Si2CN4 [Aea2], +2.4% uniaxial strain along [100]
functional: GFN1-xTB (tight binding)
volume: 14.5 Å³/atom

Cd2Zn2S3Se [Amm2]
functional: PET-OMAD-S (machine-learned potential)
shear modulus (Hill average): 23.43 GPa
Young's modulus (Hill average): 62.71 GPa
Poisson's ratio (Hill average): 0.338
longitudinal speed of sound in a polycrystal: 4.436 km/s
transverse speed of sound in a polycrystal: 2.193 km/s
elastic Debye temperature: 259.2 K